compound & case & theory & remark & density of states at the Fermi level in cation plane 13 [per eV per cation] & density of states at the Fermi level in cation plane 14 [per eV per cation] & density of states at the Fermi level in cation plane 15 [per eV per cation] & density of states at the Fermi level in cation plane 16 [per eV per cation] \\
\hline
a shorted capacitor of tetragonal (P4mm) KNbO3 (001) between Ru-ended RuAl(001) electrodes & 16 cation planes thick, ending in NbO2 below and KO above, CsCl-type RuAl strained to fit the film, abrupt single-domain model, polarized toward the top interface, planes counted from the interface that the polarization points away from & r2SCAN+rVV10 & not checked against measurements; the electrode is strained by up to 5.8% & 0.018 & 0.0021 & 0.24 & 0.083 \\